{"compound": "cubic intermetallic Ta6SnAu", "space_group": "Pm-3", "method": "optB88-vdW", "remark": "doubtful: it includes the strain energy of another functional's geometry", "energy of mixing from Ta3Sn and Ta3Au in the Pm-3n structure [meV/atom]": 32.28}
{"compound": "cubic intermetallic Ta12SnAu3", "space_group": "Fm-3", "method": "r2SCAN+SOC", "remark": "doubtful: it includes the strain energy of another functional's geometry", "energy of mixing from Ta3Sn and Ta3Au in the Pm-3n structure [meV/atom]": 3.070}